DFT results

TaBiY$_{2}$O$_{7}$ (C222$_{1}$) by PBEsol -> volume per atom 13.6 Å³/atom
Os$_{2}$LaGe$_{2}$ (I4/mmm) by r2SCAN -> volume per atom 18.9 Å³/atom